Calculated properties

Compound & System & Theory & Remark & E$_{a}$ (from the adsorbed state) [eV] & Energy of the activated complex with the isolated reactants taken as zero [eV] & Backward activation energy from the adsorbed product complex [eV] & Maximum rise in energy from any state to a later one on the full reaction and desorption profile [eV] \\
\hline
OH-terminated α-cristobalite SiO$_{2}$(101) with 4.9 OH nm⁻² as single silanols & reaction B-O-H* + TiCl4 → B-O-TiCl3* + HCl (next cycle's ligand exchange; following O-H* + BCl3 → O-BCl2* + HCl and then O-BCl2* + H2O → O-BCl(OH)* + HCl and then O-BCl(OH)* + H2O → O-B(OH)2* + HCl; the grafted B is bonded to one O of the surface), calculated in a cell of 1.63 square nanometers & RPBE//r2SCAN+rVV10 & r2SCAN+rVV10 missed its lab check on barriers & 0.84 & 1.37 & 0.39 & 1.37 \\